When a slab model of the orthorhombic Pca21 ZrO₂ (010) surface (free-standing, 4 cation layers) (polar axis [001], F-substituted surfaces, 2 O per 27 Å² on each face exchanged for 2 F apiece) is calculated with r²SCAN+rVV10 (remark: not checked against measurements; it may have no barrier to the lower form; only metastable; the k-mesh can miss a band edge), the ionisation energy I measured to the upper of the slab's two vacuum levels is 9.65 eV, the ionization energy of the surface with the lower vacuum level is 7.88 eV, the χ (face with higher E_vac) is 5.36 eV, the electron affinity (E_vac − E_C), lower-E_vac surface is 3.59 eV and the calculated electronic band gap (counting any surface states) is 4.29 eV.

We ran r²SCAN+rVV10 on a free-standing (011) film of 8 cation layers cut from polar orthorhombic (Pca21) Hf0.5Zr0.5O2 (polar axis c, Hf and Zr in alternate planes, at -3% biaxial strain, with 1 × (OH⁻ added on the positive face and H⁺ added on the negative face) per 35 Å² cell) (remark: the same calculation in HSE06 missed its lab check; sensitive to the arrangement of H; the k-mesh can miss a band edge) and found that its IE from the bulk valence band edge (P⁺ face) is 7.14 eV and its ionization energy (IE) from the bulk VBM at the face with negative polarization charge is 6.23 eV.